Calculated properties

monoclinic CrXeF6 (#14)
functional: r2SCAN+U+rVV10
energy of formation: -1.88 eV per atom